Simulation summary

face-centered cubic titanium, Hf_Ti center, 1 out of 27 by PBEsol → density of states within about 0.4 eV of the Fermi level 1.626 states/eV per atom